First-principles data

M-phase (P21/c) HfO2 (001) film with 2 layers of metal ions and vacuum on both sides, uncovered surfaces by r2SCAN+rVV10 (remark: the same calculation in HSE06 missed its lab check; it may have no barrier to the lower form; only metastable; the k-mesh can miss a band edge) → ionisation energy (from the bulk band edge, face with the higher vacuum level) 7.43 eV, ionisation energy (from the bulk band edge, face with the lower vacuum level) 7.41 eV
free-standing ZrO2 slab (parent phase: antipolar orthorhombic Pbca, orientation: (001), cation layers: 6), indexed in a 10.1 × 5.3 × 5.1 Å basis, double-sided H2O adsorption, 5 per side per 53 Å² cell by one-shot HSE06 on r2SCAN+rVV10 orbitals and geometries (remark: this method missed its lab check; some molecules are loosely bound and turn easily; sensitive to the arrangement of H; the k-mesh can miss a band edge) → ionisation energy (from the bulk band edge, face with the higher vacuum level) 7.35 eV, ionisation energy (from the bulk band edge, face with the lower vacuum level) 6.31 eV
free-standing (001) slab of polar orthorhombic (Pca21) Hf0.5Zr0.5O2 with 6 cation layers, polar axis c, Hf and Zr in alternate planes, with 1 × (O added as a peroxide) on each face per 26 Å² cell, faces named by its polarization as cut by one-shot HSE06 on r2SCAN+rVV10 orbitals and geometries (remark: not checked against measurements; the film left that phase as it relaxed, and what it became depends on the search; the k-mesh can miss a band edge) → ionisation energy (polarization's positive face) 7.92 eV, ionisation energy (polarization's negative face) 7.92 eV, electron affinity (polarization's positive face) 2.67 eV, electron affinity (polarization's negative face) 2.67 eV, calculated band gap (counting any surface states) 5.24 eV